DFT results

Task: estimate the SG4 result for Li2BeSnSe4 (I-4) (under 1.5 GPa).
Answer: hole effective mass (harmonic mean over directions) 0.517 m_e

Q: What does r²SCAN+D4 give for Al6Se5S (P3m1)?
A: The hole effective mass (harmonic mean over directions) is 0.551 m_e.